Crystal & Symmetry & Method & Result & experimental value \\
\hline
InBr & P4/nmm, no. 129 & optB86b-vdW & mass density 5.26 g/cm3; energy above the convex hull of competing phases 29 meV per atom & InBr (orthorhombic, Cmcm): density 4.96 g/cm³ \\
SrPt3Be2 & P6/mmm, no. 191 & r2SCAN & mass density 12.23 g/cm3; electronic DOS g(EF) 0.26 per eV per atom & - \\